Computed values

r2SCAN+rVV10 gives a free-standing (101) slab of tetragonal (P42/nmc) HfO2 with 6 cation layers (Miller indices referred to a 3.6 × 3.6 × 5.2 Å cell, clean surface) (remark: not checked against measurements; the k-mesh can miss a band edge) an E_vac − E_CBM(bulk) averaged over both faces of 2.48 eV.
r2SCAN+rVV10 predicts that a free-standing (011) film of 8 cation layers cut from polar orthorhombic (Pca21) ZrO2 (polar axis c, with 3 HF taken up on each face per 38 Å² cell) (remark: not checked against measurements; sensitive to the arrangement of H; the k-mesh can miss a band edge) has an EA (bulk band edge, positive polar face) of 2.58 eV and an electron affinity E_vac − EC (bulk EC, surface with negative bound polarization charge) of 3.94 eV.
r2SCAN+rVV10 predicts that a freestanding (100)-oriented monoclinic Hf0.5Zr0.5O2 (P21/c) thin film with a thickness of 6 cation layers (Hf and Zr on alternating planes, each surface covered with 2 HF per 27 Å² cell) (remark: not checked against measurements; sensitive to the arrangement of H; the k-mesh can miss a band edge) has an E_vac − E_CBM(bulk) averaged over both faces of 3.67 eV.
one-shot HSE06 on r2SCAN+rVV10 orbitals and geometries predicts that a freestanding anatase (I41/amd) TiO2 (101) slab with 4 cation layers (2×1 in-plane cell, uptake of 1 NH3 per face per 39 Å²) (remark: not checked against measurements; sensitive to the arrangement of H; one-shot gaps come out too wide in this compound; the k-mesh can miss a band edge) has an electron affinity of the surface with the higher vacuum level of 2.24 eV, a χ (surface with lower E_vac) of 2.20 eV and a theoretical band gap (counting any surface states) of 4.22 eV.